Within r2SCAN meta-GGA, the yttrium gallium germanide Y$_{3}$Ga$_{2}$Ge$_{2}$ (#12) is found to have an energy of formation of -0.8 eV per atom.

Within r2SCAN meta-GGA, the lithium protactinium uranium sulfide Li$_{3}$PaU$_{3}$S$_{8}$ (#166) is found to have an energy of formation of -1.8 eV per atom.